Calculated properties

[PBEsol] 6H-Ba₃Fe₂O₉Te: cell volume per atom = 13 Å³/atom
[r2SCAN+rVV10] K₂PtTe₃ in C2/m, No. 12: theoretical VBM–CBM gap = 0.5 eV
[r2SCAN+rVV10] Ca4Ag4Bi4Ge4(OH)3Se14Cl in P-1: ΔHf = -0.9 eV per atom
[HSE06] O₃₆PbSi₁₇ in I-4, No. 82: theoretical VBM–CBM gap = 4.7 eV